Simulation summary

crystal & symmetry & case & method & remark & result \\
\hline
low quartz SiO$_2$(10-10) with 7.6 vicinal silanols per square nanometre & - & etch step (*O)3SiF + H2O(g) → (*O)2SiF(OH) + *OH (H2O breaking the Si-O back bond), 1.31 nm² cell & HSE06-D3(BJ)//r2SCAN+rVV10 with a CCSD(T) cluster correction & not checked against measurements & pre-reaction adsorption energy (negative = favorable) -0.76 eV; reaction energy from separated reactants to product -0.16 eV \\
O/Al(110) at a coverage of 1.1 atoms/nm² & - & recoil ejection of O from the surface, kick along the outward normal to the O atom, which has 3 O-Al bonds to the surface and is outermost, 0.90 nm² cell at 0 K, one trajectory after a recoil of 9.075 eV & r2SCAN molecular dynamics & - & force on oxygen directed back towards the surface at 5.24 fs 3.15 eV/Å; force on oxygen directed back towards the surface at 10.98 fs 4.32 eV/Å; force on oxygen directed back towards the surface at 16.57 fs 4.20 eV/Å; force on oxygen directed back towards the surface at 24.68 fs 2.16 eV/Å; force on oxygen directed back towards the surface at 34.31 fs 1.60 eV/Å; force on oxygen directed back towards the surface at 47.81 fs 1.06 eV/Å \\
Ta2N & P-3m1 & free-standing 0.44 nm thick (10-10) film, 5 atomic layers, both faces Ta-terminated and cut 0.89 Å above the next Ta layer & PBEsol + non-self-consistent spin-orbit coupling on rescaled r2SCAN geometries & - & N(E$_F$) 1.36 states/(eV atom) \\
dissociation of adsorbed SiH$_3$Cl into adsorbed SiH$_2$Cl and H on the Cl-covered, Si-terminated NbSi$_2$(10-12) surface (9.1 Cl nm⁻²) & - & 1.53 nm² cell & harmonic transition-state theory on optB88-vdW//rev-vdW-DF2 & the same calculation in rev-vdW-DF2 missed its lab check on clean surfaces' barriers; the layer has a lower arrangement that the search missed; the surface itself rearranges; counts from the reactant's rearranged layer; the top may be too high, as its layer is in a higher form than the reactant's; the search may have missed a lower arrangement of the layer; may include a further rebuilding of the surface; the barrier may be far too high, as the top wasn't joined to the reactant; no saddle, as the path falls straight to the products & log10 of the reactive uptake coefficient at 300 °C, excluding site blocking by the layer -8.2 \\
gaseous MoO(N(CH3)2)(SiH3O)Br2 & - & - & ωB97X-D3(BJ) & - & permanent dipole moment 4.70 D \\
monoclinic hafnium(IV) oxide & P2$_1$/c & Se on the O site, charge -1, spin 1/2, on the O site with 3 Hf at a mean 2.08 Å, about C1 symmetry, nucleus: O with 4 Hf at 2.13 to 2.27 Å, 2.13 Å from the atom with the most spin & DD-PBE0 on HSE06 geometries & - & ¹⁷O hyperfine coupling (A$_{xx}$ + A$_{yy}$ + A$_{zz}$)/3 0.86 MHz; ¹⁷O anisotropic HFCC A$_{aniso}$ (A∥ = A$_{iso}$ + 2A_aniso) -6.31 MHz; ¹⁷O nuclear quadrupole coupling e²Qq/h -0.39 MHz; net spin within the atom's Voronoi cell 0.076 electrons \\
antipolar Pbca phase of ZrO$_2$ with Tb substituted on 6.25% of the cation sites and 1.56% of the O sites vacant for charge compensation & - & stress-free, one quasi-random Zr30Tb2O63 cell & HSE06 on r2SCAN+rVV10 geometries & not checked against measurements & total energy difference with respect to the polar Pca2_1 polymorph -1.0 meV per formula unit \\
aluminium nitride & - & Y on the Al site neighboring the N vacancy, charge +1, atom: Al with 3 N at 1.84 to 1.89 Å, 2.0 Å from the defect & DFT (r2SCAN) & leaves out electrons in basins with no nucleus & Al Bader charge q (ground state) 1.85 e; change in Al Bader charge relative to the perfect crystal -0.55 e \\
gas-phase ion-pair formation e⁻ + GaCl2(OiPr) → GaCl(OiPr)⁺ + Cl⁻ + e⁻ & - & - & CCSD(T)//ωB97X-D3(BJ) & not checked against measurements & reaction threshold energy from thermochemistry at 0 K 8.18 eV \\
gallium monoarsenide & - & Ta on the Ga site, charge +1, spin 1/2, about D2d symmetry, nucleus: Ga with 4 As at 2.45 to 2.50 Å, 4.04 Å from the atom with the most spin, mean of 4 alike & PBEsol on HSE06 geometries & - & net spin within the atom's Voronoi cell 0.000 electrons \\
a-InGaZnO$_4$ (6.9 OH/nm²) & - & band of the bend of OH bonded to two Zn (one mode per cell) at the reacting site after the step O-H* + O-MoO2Cl* → (O)2MoO2* + HCl (earlier: MoO2Cl2 binds at O-H and loses Cl as HCl), 1.2 nm² cell & DFT (PBEsol) & such values missed their lab check in r2SCAN+rVV10; one small patch, and a learned potential made the glass; the product may have lower forms & band position (harmonic approximation) 763 cm^-1 \\
the gas-phase protolysis Pt(CH3)2(cod) + (CH3)2NNH2 → Pt(CH3N(CH3)NH)(CH3)(cod) + CH4 & - & cod: 1,5-cyclooctadiene & transition-state theory with Eckart tunneling on ωB97M-V//ωB97X-D3(BJ) & this method missed its lab check on rates & log10 per-collision reaction probability (HPL, 100 °C) -25.5; log10 per-collision reaction probability (HPL, 200 °C) -21.8; log10 per-collision reaction probability (HPL, 300 °C) -19.3; log10 per-collision reaction probability (HPL, 400 °C) -17.4 \\
gas-phase reaction V(NtBu)(OMe)3 → V(NtBu)(OMe)2 + OMe & - & - & a collision-limit estimate on ωB97M-V//PBE0-D3(BJ) & not checked against measurements; unsure, as CCSD(T) disagrees & log10 of the upper-bound first-order rate constant (s⁻¹) in the high-pressure limit at 200 °C -16.0; log10 of the upper-bound first-order rate constant (s⁻¹) in the high-pressure limit at 300 °C -9.7; log10 of the upper-bound first-order rate constant (s⁻¹) in the high-pressure limit at 400 °C -5.3 \\
α-aluminum(III) oxide & - & C on the Al site neighboring La on the Al site, charge 0, spin 1/2, about C1 symmetry, nucleus: O with 1 C at 1.34 Å, 2 Al at 1.90 to 2.10 Å and 1 La at 2.19 Å, 1.34 Å from the atom with the most spin & r2SCAN on HSE06 geometries & in a test radical the isotropic part was over 25% off the all-electron value & ¹⁷O hyperfine coupling (A$_{xx}$ + A$_{yy}$ + A$_{zz}$)/3 -42.6 MHz; ¹⁷O anisotropic HFCC A$_{aniso}$ (A∥ = A$_{iso}$ + 2A_aniso) -13.5 MHz \\
solid Na(C10H20O5)(hfac) (C10H20O5 has SMILES C1COCCOCCOCCOCCO1) & - & molecular crystal, space group P-1, 2 formula units per primitive cell, an ordered model of a disordered crystal & PBE0-D4//rev-vdW-DF2 & the same calculation in rev-vdW-DF2 missed its lab check on differences between like compounds; melting and decomposition are ignored; this method overstates metal-organics' vapor pressures, on average over tenfold & log₁₀(P$_{sat}$/Pa) at 25 °C -1.5; log₁₀(P$_{sat}$/Pa) at 125 °C 3.6; log₁₀(P$_{sat}$/Pa) at 175 °C 5.3; log₁₀(P$_{sat}$/Pa) at 225 °C 6.6; equilibrium sublimation temperature at p = 1 Torr 362 K \\
rutile-phase TiO$_2$ in which, per 16 formula units, Sb occupies 4 of the Ti sites and 1 Ti site is left empty & - & lowest arrangement found, stress-free, space group C2/m, the ideal rutile cell's axes a ≤ b, single domain at 0 K and fixed strain & DFT-LDA & the same calculation in r2SCAN+rVV10 missed its lab check; the rutile cell can't hold a distortion that may lower it; undoped rutile TiO2 comes out much too soft & large-signal permittivity along b over ±1 MV/cm 74.5; P(1 MV/cm) − P(0) along b 6.51 μC cm⁻²; stored energy density ∫E dP from 0 to 1 MV/cm along b 3.05 J/cm³ \\
clean Ru(0001) & - & C atom (in C7H9; bonded to 2 H and 2 C) of the adsorbed product of the step Ru(EtCp)2 → Ru(EtCp)* + EtCp*, coverage 0.99 per nm² & r2SCAN ΔSCF on r2SCAN+rVV10 geometries & its lab check passed, but had no case like this; the product may have lower forms & C 1s BE (vs. E$_F$, one-point calibration to experiment) 285.14 eV \\
cubic ruthenium monoaluminide & Pm-3m & Os diffusion via vacancies, on Ru's site, paired with a vacancy of Ru & DFT (r2SCAN) & - & QTAIM charge of Os in the ground-state configuration -2.65 e; magnetic moment of the osmium atom in the minimum-energy configuration 0 μB; ΔV$_{rel}$ (ground state) -1.4 Å³; closest Os-Al contact in the lowest-energy structure 2.59 Å; closest Os-Ru contact in the lowest-energy structure 2.97 Å \\
C-type scandium sesquioxide & - & Al on the Sc site neighboring F on the O site, in its lowest form at each charge & hybrid DFT (HSE06) & the supercell may bias an open shell's anisotropy; not checked against measurements & (0/-1) charge transition level above the VBM at -1.5% hydrostatic volume change 5.443 eV; (0/-1) charge transition level above the VBM at +1.5% hydrostatic volume change 5.346 eV; (0/-1) transition level above the valence band maximum under -2% biaxial (001) in-plane strain, for the lowest-energy orientation 5.388 eV; Fermi level above E$_V$ at which the stable charge state changes between 0 and -1, for the lowest-energy defect orientation at -1% strain under uniaxial stress along [110] 5.384 eV; Fermi level above E$_V$ at which the stable charge state changes between 0 and -1, for the lowest-energy defect orientation at +1% strain under uniaxial stress along [110] 5.356 eV \\
H/Si(110) at a coverage of one H on every top-layer Si atom & - & etch step (*Si)(*SiH)SiI2 + HI(g) → (*Si)SiI3 + *SiH2 (HI breaking the Si-Si chain bond; once the site has reacted with 1 HI), 1.25 nm² cell & r2SCAN+rVV10 & its k-points omit Γ, so the gap may be too wide & calculated initial thin-slab band gap including surface states 1.76 eV \\
m-phase HfO$_2$(001) contacted on both sides by Ti$_3$AlC(001) & - & O atom (bonded to 4 Hf at 2.11 to 2.37 Å; 3.7 Å from the defect's centre; 4.3 Å into the monoclinic HfO2(001) from the electrode's outer plane) at H on O's site (1.6 Å into the monoclinic HfO2(001) from the electrode's outer plane) in a stack & LAK ΔSCF on r2SCAN geometries & atoms' shifts narrowly missed their lab check; one small model of the interface; the stack's own moments are left out & O 1s core-level shift relative to the same atom in the defect-free structure -0.38 eV \\
Fe on Hf's site in free-standing monolayer 1T-HfSe2 & - & - & r2SCAN+rVV10 & such values missed their lab check & E(−/2−) - E$_{VBM}$ 1.12 eV; E$_{CBM}$ - E(−/2−) -0.17 eV; charge-state transition energy E(-1/-2) on the absolute vacuum scale -4.78 eV \\
2H-tungsten(IV) sulfide & P6$_3$/mmc & C on the S site, 2H polytype, at the measured lattice, charge -1, C3v symmetry, local vibrational mode: the highest of 2, 2-fold degenerate & DFT (PBEsol) & - & harmonic wavenumber ν̃ 630 cm^-1 \\
Ar at the Σ17 (530)[001] symmetrical tilt grain boundary in body-centred cubic Mo & - & one solute atom per 0.87 nm² & DFT (r2SCAN) & not checked against measurements & segregation energy to the free surface, referenced to a substitutional solute in bulk Mo, most favourable site on either fracture surface (negative favours segregation) -8.64 eV \\
ZnTe (space group F-43m) doped with 5.6×10²⁰ cm⁻³ Sb occupying 3.12% of the Te sublattice & - & periodic array of neutral dopants, at the undoped r2SCAN+rVV10 lattice, no spin-orbit coupling & TASK on r2SCAN geometries & not checked against measurements & ΔE$_{VBM}$ (doped minus undoped, host cores aligned) 0.160 eV; Bloch spectral weight of the VB edge 86 %; Sb character of the VBM 12 %; energy shift of the bottom of the conduction band on doping, with the cores of the host atoms lined up 0.047 eV; spectral weight retained by the conduction band edge 96 %; Sb character of the CBM 0.8 % \\
calcium and tantalum co-doped tetragonal-phase HfO$_2$ (P42/nmc), at 6.25% and 12.5% of cation sites, respectively & - & stress-free, one quasi-random Hf26Ta4Ca2O64 cell & DFT-LDA & the same calculation in r2SCAN+rVV10 missed its lab check; the tetragonal cell is distorted, and is tetragonal only on average & tr(ε^S)/3 (static, relative) 35.5; lowest principal clamped static permittivity ε^S 20.6; intermediate principal component of the static permittivity tensor (clamped) 37.0; maximum principal value of the clamped static dielectric tensor (constant strain) 49.0 \\
gas-phase reaction Sn(CH$_3$)$_4$ + HI → Sn(CH$_3$)$_3$I + CH$_4$ & - & - & CCSD(T)//ωB97X-D3(BJ) & - & ΔH$_r$(T = 298 K) -143.5 kJ mol⁻¹ \\
the aqueous reaction CH3C(O)OOH + Si(OH)3(SiH2F) → CH3COOH + Si(OH)3(OSiH2F) & - & undissociated molecules at 1 mol/L in pure water, no explicit solvent & LC-ωPBE-D3(BJ)/SMD//B3LYP-D4 & checked against only a few measurements & ΔG at 25 °C -574.2 kJ mol⁻¹ \\
reaction Rh(acac)(cod)* → Rh(cyclo[CH2CH2CHCHCH2CHCHCH])(acac)* + H* on Rh(111) precovered with 5.7 NH per nm² & - & 1.57 nm² cell, acac: acetylacetonate, cod: 1,5-cyclooctadiene & rev-vdW-DF2 & this method missed its lab check on clean surfaces' barriers; any barrier to entering the layer is left out & transition-state level on the energy profile, with the gas-phase reactant as zero 0.30 eV \\
amorphous In-Ga-Zn-O (In:Ga:Zn = 1:2:1) & - & Zn atom (bonded to 4 O; 3.94 Å from the defect) at an O vacancy (charge +2; the missing O was bonded to 1 In, 1 Ga and 1 Zn; nearest metals Ga at 1.9 Å, Zn at 2.1 Å, In at 3.0 Å, In at 3.1 Å and In at 3.4 Å) & DFT (r2SCAN) & not checked against measurements; a learned potential made the glass; the structure isn't a minimum in HSE06; includes a lasting rearrangement of the glass; without the cell's charged background, about 0.2 eV higher per unit of positive charge; with the core hole its sign may differ & initial-state Zn 1s binding energy relative to the average for zinc in the defect-free film 0.30 eV; Zn 1s binding energy shift in the initial-state approximation, relative to the same atom without the defect -0.03 eV \\
cubic titanium(III) nitride & Fm-3m & Sn in solid solution, rich limits set by the pure elements or spontaneous vacancies, ignoring other compounds & optB86b-vdW on r2SCAN geometries & the same calculation in r2SCAN missed its lab check & Q (V_N mechanism, equilibrium, Ti-rich, from the most stable site) 5.18 eV; equilibrium E$_a$ for N-vacancy-assisted diffusion from the ground-state site, N-rich 12.73 eV \\
cubic potassium metatantalate & Pm-3m & cubic perovskite structure, in tension along [110], other stresses relaxed & DFT (r2SCAN) & run without spin, though a magnetic state lies lower at the highest stress; past the first instability in r2SCAN & strain energy at 45% tensile strain 1479.4 meV per atom \\